A complex of a missing Hf atom and the H interstitial (v_{Hf}–H_{i}) in tetragonal HfSiO4 (No. 141) (q = -3) was studied in r2SCAN, where its Bader charge of O (one atom 3.8 Å from the defect's centre) equals -1.49 e. A complex of Hf at the In position and a missing In atom (Hf_{In}–v_{In}) in monoclinic ZnGaInO4 (No. 10) (-2 charge state, on one indium site having 6 bonds to oxygen of 2.15–2.21 Å and another having 6 such bonds of 2.17–2.23 Å, gallium and zinc arranged in rows) was studied in r2SCAN, where its Bader charge of O (one atom 1.5 Å from the defect's centre) equals -1.27 e, its Bader charge of O (one atom 1.6 Å from the defect's centre) equals -1.30 e, its Bader charge of O (one atom 2.7 Å from the defect's centre) equals -1.32 e, its Bader charge of O (one atom 2.8 Å from the defect's centre) equals -1.33 e, its Bader charge of In (mean over 2 atoms 2.8 Å from the defect's centre) equals 1.94 e and its Bader charge of O (one atom 2.9 Å from the defect's centre) equals -1.28 e.